Simulation summary

| compound | system | theory | remark | result |
|---|---|---|---|---|
| Si0.5Ge0.5(100)-(2×1), with one H on each dimer atom | etch step (*Ge)(*Si)Si(OH)2 + H2O(g) → (*Ge)Si(OH)3 + *SiH (H2O breaking the Si-Si back bond; once the site has reacted with 1 H2O), at the Si that starts bonded to O at 1.64, O at 1.65, Si at 2.36 and Ge at 2.41 Å, whose 2.36 Å bond breaks, 1.22 nm² cell | r2SCAN+rVV10 | one random arrangement of the alloy | Si-O distance at the transition state (a bond that the reaction forms) 1.81 Å; Si-H distance at the transition state (a bond that the reaction forms) 2.31 Å; oxygen–hydrogen separation in the transition state for the bond that breaks 0.99 Å; TS bond distance of the Si–Si bond cleaved in the reaction 3.18 Å |
| hydroxylated α-quartz SiO2(0001) (9.7 geminal silanols/nm²) | etch step (*O)2SiF2 + H2O(g) + H2O(g) → (*O)SiF2(OH) + *OH + H2O(g) (H2O breaking the Si-O back bond, with a second H2O as the proton's relay), supercell cross-section 1.44 nm² | r2SCAN+rVV10 | - | Si-O distance at the transition state (a bond that the reaction forms) 1.79 Å; O-H distance at the transition state (a bond that the reaction forms, shorter of two) 0.98 Å; O-H distance at the transition state (a bond that the reaction forms, longer of two) 1.21 Å; O-H distance at the transition state (a bond that the reaction breaks, shorter of two) 1.22 Å; O-H distance at the transition state (a bond that the reaction breaks, longer of two) 1.95 Å; silicon–oxygen separation in the transition state for the bond that breaks 1.75 Å |
| a-HfO2 with an OH site density of 6.7 sites/nm² | reaction SiMe2(tBu)(NMe2) → SiMe2(tBu)* + NMe2* (with further changes of bonds; SiMe2(tBu)(NMe2) = (tert-butyl)(dimethylamino)dimethylsilane), simulation cell cross-section 1.19 nm² | r2SCAN+rVV10 | one patch of a glass that a learned potential made | Si–O separation at the saddle point for the bond that forms 1.90 Å; N–Hf separation at the saddle point for the bond that forms 3.01 Å; Si–N separation at the saddle point for the bond that breaks 2.07 Å; lower bound on ν_imag of the transition state 67 1/cm |
| a-Al2O3 with an OH site density of 7.2 sites/nm² | reaction C3H9Si* + H2O → C3H10OSi + H* at a full inhibitor layer of (dimethylamino)trimethylsilane (bound by SiMe3(NMe2) + H* → SiC3H9* + C2H7N; 2.7 per nm²), simulation cell cross-section 1.11 nm² | r2SCAN+rVV10 | one patch of a glass that a learned potential made; the slab has a lower form | Si–O separation at the saddle point for the bond that forms 2.13 Å; H-O distance at the transition state (a bond that the reaction forms, shorter of two) 0.99 Å; H-O distance at the transition state (a bond that the reaction forms, longer of two) 1.10 Å; O-H interatomic distance at the TS geometry (shorter of two bonds broken in the reaction) 1.33 Å; oxygen–hydrogen distance in the transition state for the longer of the two such bonds broken in the reaction 1.85 Å; Si–O separation at the saddle point for the bond that breaks 1.81 Å |
| bare bixbyite In2O3(111) | reaction SiMe3(NMe2) → SiMe3* + NMe2* (dissociative adsorption), 1.78 nm² cell | r2SCAN+rVV10 | - | TS distance between the Si and O atoms that become bonded 1.83 Å; TS distance between the N and In atoms that become bonded 2.18 Å; R(Si-N) in the transition-state geometry, bond broken 2.34 Å; lower bound on ν_imag at the transition state 134 1/cm |
| Si(111), with one H on each top Si atom | etch step (*Si)SiH3 + H2O(g) → *SiH + SiH3(OH)(g) (H2O breaking the last Si-Si back bond), 1.15 nm² cell | r2SCAN+rVV10 | - | silicon-oxygen distance in the transition-state geometry, for the bond that forms 1.82 Å; silicon-hydrogen distance in the transition-state geometry, for the bond that forms 2.14 Å; interatomic O-H distance in the activated complex (bond cleaved by the reaction) 1.04 Å; Si-Si distance at the transition state, a bond that the reaction breaks 2.94 Å; minimum possible magnitude of the TS imaginary frequency 294 1/cm |